First-principles data

At the rev-vdW-DF2 level, SiH3N(CH3)2 adsorbed on Si-terminated TaSi2(10-12) (remark: some starts fell apart, so it may be short-lived) shows a shortest interfacial N–Si bond, adsorbate N to surface Si of 1.98 Å, a shortest silicon-silicon bond from adsorbate to surface of 2.57 Å, a shortest interfacial Si–Ta bond, adsorbate Si to surface Ta of 2.61 Å, a shortest interfacial H–Ta bond, adsorbate H to surface Ta of 1.88 Å, a C–N bond length in the adsorbate of 1.48 Å and a N–Si bond length in the adsorbate of 1.90 Å.
According to PBEsol ΔSCF on r2SCAN+rVV10 geometries, a C atom (bonded to 2 F and C, and to Si of the surface; one of 2 alike) of intact adsorbed hexafluorobutadiene on bare Si(100) p(2×2) surface with tilted dimers (areal coverage of 0.85 per square nanometer) (remark: not checked against measurements) has a C 1s core-level shift (CLS) from the line of C with bonds to 2 F and to C in gas-phase C₄F₆ of -2.96 eV.
At the HSE06 on r2SCAN geometries level, an In atom (bonded to 5 O; 3.31 Å from the defect) at interstitial H (charge -1; as a hydroxyl; nearest metals In at 2.7 Å, In at 2.7 Å, Ga at 2.9 Å, In at 3.0 Å and In at 3.0 Å) in indium gallium oxide (amorphous, 1 In per 1 Ga) (remark: such values missed their lab check, which had only other elements; a learned potential made the glass; metals trap two of the electrons, and in HSE06 such forms are almost never as stable as charge +1) shows a ¹¹⁵In nuclear quadrupole coupling constant (C_Q) of 186 MHz.
According to RPBE ΔSCF on r2SCAN+rVV10 geometries, an F atom (in CF; bonded to C) of reacted CF2 (split into CF (on Ru) and F (on Ru)) on 0.25 ML O(hcp)/Ru(0001)-(2×2) (areal coverage of 0.99 per square nanometer) (remark: not checked against measurements; other products may be lower) has a F 1s CLS vs. C-bonded F in gas-phase CF₂ (WF of the adsorbate-free surface added) of -4.52 eV.
According to r2SCAN+rVV10, ClF₃ on the bare CoSi₂(111) surface, terminated by a complete Si-Co-Si trilayer (coverage 0.91 per nm², reacted: split into Cl (on Si) and 3 × F (on Si), 3 Cl-F bonds opened) (remark: distant slab atoms move, so it may depend on the cell's size) has a total Bader charge on the initial adsorbate atoms of -3.40 e and a work function shift upon adsorption of 0.19 eV.
According to DFT-PBEsol, He on an interstitial site at the 1/2⟨111⟩ dislocation of screw character in cubic W (wolfram) in Im3̄m (slip vector 1/2⟨111⟩, line sense along ⟨111⟩, one defect per 8.2 Å of dislocation length) (remark: the same calculation in r2SCAN missed its lab check) has a defect–dislocation interaction energy, with attraction counted as positive of 1.36 eV.
At the DFT-r2SCAN level, an O atom (bonded to 1 Ga and 2 Zn; to 1 Ga and 3 Zn without the defect; 3.02 Å from the defect) at an O vacancy holding one H (charge +1; as H on metal; the missing O was bonded to 2 Ga and 2 Zn; nearest metals Ga at 1.9 Å, Zn at 2.0 Å, Zn at 2.3 Å, Ga at 2.4 Å and Ga at 3.2 Å) in gallium zinc oxide (amorphous, 5 Ga per 1 Zn) (remark: not checked against measurements; a learned potential made the glass; without the cell's charged background, about 0.2 eV higher per unit of positive charge; with the core hole its sign may differ) shows a ΔEB(O 1s, initial state) with respect to the pristine-film O average of -0.42 eV and an initial-state oxygen 1s core-electron binding energy minus that of the same atom without the defect of 0.03 eV.
At the PBEsol + Landauer transport level, the 22° asymmetrical (1̄ 0 5̄)//(1 0 2) grain boundary in TiSi₂ (C54) (a < b < c setting) (remark: the same calculation in r2SCAN missed its lab check on pure metals' clean boundaries) shows an area-specific resistance of 1.88 fΩ m², a mean reflection coefficient for electrons arriving from the (1̄ 0 5̄) grain of 50.7 %, a mean reflection coefficient for electrons arriving from the (1 0 2) grain of 54.0 % and a Landauer conductance per unit area of 0.2790 ×10¹⁵ S/m².
According to LAK on r2SCAN geometries, an In atom (bonded to 5 O; 3.45 Å from the defect) at an O vacancy holding one H (charge -1; as H on metal; the missing O was bonded to 4 In; nearest metals In at 1.8 Å, In at 2.0 Å, In at 2.6 Å, In at 2.8 Å and In at 3.4 Å) in amorphous mixed oxide of indium, gallium and zinc in the atomic proportions 4:1:1 (remark: such values missed their lab check, which had only other elements; a learned potential made the glass; it may ionize in a larger cell; metals trap two of the electrons, and in HSE06 such forms are almost never as stable as charge +1) has a ¹¹⁵In nuclear quadrupole coupling constant (C_Q) of 282 MHz.
According to ωB97M(2)//PBE0-D3(BJ), the gas-phase reaction Si3H8 + HF → SiH(SiH3)2F + H2 (remark: not checked against measurements; the barrier from the reactants' complex may be much higher) has a one-step barrier height in enthalpy at 298 K with respect to the free reactants of 135.8 kJ mol⁻¹.
According to ωB97M-V//r2SCAN+rVV10, HBr adsorbed on the clean La₂O₃(0001) surface of the hexagonal phase (molecular adsorbate, areal density 0.83 nm⁻²) (remark: not checked against measurements; at best metastable, as a reacted form is lower in r2SCAN+rVV10) has a ΔE_ads (negative means binding) of -0.30 eV.
According to DFT-r2SCAN, polar orthorhombic (Pca21) HfO2 ((001) film at +3% biaxial strain, single domain, axis 1 the long one and 3 along the polarization as counted from fluorite) (remark: not checked against measurements) has a C11 of 74 GPa, a C22 of 352 GPa, a C33 of 341 GPa, a C23 of 91 GPa, a C13 of 6 GPa and a C12 of -3 GPa.